Simulation summary

SiClI₂(a) → SiClI(a) + I(a) on the (110) face of CsCl-prototype RuSi terminated by both Ru and Si / optB88-vdW//rev-vdW-DF2 (remark: not checked against measurements) / reaction energy (each species adsorbed separately): 0.09 eV